Simulation summary

Task: estimate the EAM (force field) result for rhombohedral Pt7Mo6 (R-3m).
Answer: V/N 15.8 Å^3/atom